MnBe₅Te₆ (Cm, monoclinic)
functional: DFT-PBEsol
bulk modulus B: 57 GPa

InGa₇P₆As₂ (Cm, monoclinic)
functional: DFT-PBEsol
bulk modulus B: 78 GPa

IrPdCoNiSi2 (Pmm2)
functional: SevenNet-l3i5 (machine-learned potential)
bulk modulus B: 243 GPa

Zn₄Si₃GeO₁₂ (P1̄, triclinic)
functional: MACE-MPA-0 (machine-learned potential)
bulk modulus B: 220 GPa

tetragonal tungstia (P4/nmm, tetragonal)
functional: DFT (LDA)
bulk modulus B: 211 GPa
lab value: WO3 (P21/c): bulk modulus 27 GPa

Sc2SbTe (R3m)
functional: PET-OMat-S (machine-learned potential)
bulk modulus B: 62 GPa

Y₂RuF₂ (I4/mmm, tetragonal)
functional: PET-MAD-S 1.6 (machine-learned potential)
bulk modulus B: 117 GPa

Y₂SiS (I4₁/amd, tetragonal)
functional: DFT-r2SCAN
bulk modulus B: 78 GPa